Simulation summary

An O atom (neighbours Ga at 1.82 Å (which has 4 O), In at 2.13 Å (3 O), In at 2.20 Å (6 O); 2.95 Å from the defect) at an O vacancy holding one H (charge -1; as H on metal; the missing O was bonded to 2 In and 1 Zn; nearest metals Zn at 1.7 Å, In at 1.7 Å, In at 2.3 Å, Zn at 3.2 Å and In at 3.3 Å) in amorphous InGaZnO4 of low density (5.53 g/cm³) was studied in HSE06 on r2SCAN geometries (remark: such values missed their lab check; a learned potential made the glass; metals trap two of the electrons, and in HSE06 such forms are almost never as stable as charge +1), where its NQCC C_Q for ¹⁷O equals 5.83 MHz and its asymmetry parameter η of the electric field gradient tensor equals 0.32. Within LAK on r2SCAN geometries, an O atom (bonded to 1 In, 1 Ga and 2 Zn at 1.86 to 2.32 Å) in amorphous In-Ga-Zn-O (In:Ga:Zn = 1:3:2) (quenched structure 7, no defects) (remark: such values missed their lab check; a learned potential made the glass) is found to have a NQCC C_Q for ¹⁷O of -2.05 MHz. Within HSE06 on r2SCAN geometries, an O atom (bonded to 4 Zn; 3.89 Å from the defect) at an O vacancy (charge 0; the missing O was bonded to 2 In and 3 Zn; nearest metals Zn at 2.0 Å, In at 2.0 Å, Zn at 2.1 Å, In at 2.2 Å and Zn at 2.5 Å) in amorphous InZnO_x (In/Zn = 1/2) (remark: such values missed their lab check; a learned potential made the glass; it may ionize in a larger cell) is found to have a NQCC C_Q for ¹⁷O of 2.63 MHz. An O atom (bonded to 3 In and 1 Ga; 3.38 Å from the defect) at an O vacancy holding two H (charge 0; as two H on metals; the missing O was bonded to 2 In and 2 Zn; nearest metals Zn at 2.0 Å, In at 2.1 Å, In at 2.2 Å, Zn at 2.5 Å and Zn at 3.4 Å) in amorphous In-Ga-Zn oxide (In:Ga:Zn = 2:1:1) was studied in LAK on r2SCAN geometries (remark: such values missed their lab check; a learned potential made the glass), where its NQCC C_Q for ¹⁷O equals -3.46 MHz. Within LAK on r2SCAN geometries, an O atom (bonded to 3 In; 2.88 Å from the defect) at interstitial H (charge -1; as a hydroxyl; nearest metals In at 2.6 Å, In at 2.7 Å, In at 2.8 Å, In at 2.8 Å and In at 3.1 Å) in a-In₂O₃ (remark: such values missed their lab check; a learned potential made the glass; it may ionize in a larger cell; metals trap two of the electrons, and in HSE06 such forms are almost never as stable as charge +1; includes a lasting rearrangement of the glass) is found to have a NQCC C_Q for ¹⁷O of 5.03 MHz. Within LAK on r2SCAN geometries, an O atom (bonded to 1 In and 2 Zn; 2.68 Å from the defect) at an O vacancy holding two H (charge +2; as one H on metal and a hydroxyl; the missing O was bonded to 1 In and 3 Zn; nearest metals Zn at 1.9 Å, Zn at 1.9 Å, In at 2.4 Å, Zn at 2.5 Å and Zn at 3.0 Å) in amorphous In-Zn oxide (In:Zn = 1:3) (remark: such values missed their lab check; a learned potential made the glass) is found to have a NQCC C_Q for ¹⁷O of 4.24 MHz. Within HSE06 on r2SCAN geometries, an O atom (bonded to 3 In and 1 Zn at 2.11 to 2.19 Å) in amorphous In-Ga-Zn oxide (In:Ga:Zn = 4:1:1) (defect-free, quenched sample 1) (remark: such values missed their lab check; a learned potential made the glass; the sign means little, as η is near 1) is found to have a NQCC C_Q for ¹⁷O of -1.92 MHz. An O atom (bonded to 1 Ga and 3 Zn; 3.17 Å from the defect) at an O vacancy holding two H (charge +2; as one H on metal and a hydroxyl; the missing O was bonded to 1 Ga and 3 Zn; nearest metals Ga at 1.8 Å, Zn at 2.1 Å, Zn at 2.3 Å, Zn at 2.8 Å and Zn at 3.3 Å) in amorphous In-Ga-Zn-O (In:Ga:Zn = 1:3:6) was studied in LAK on r2SCAN geometries (remark: such values missed their lab check; a learned potential made the glass; the structure isn't a minimum in HSE06), where its NQCC C_Q for ¹⁷O equals -2.56 MHz.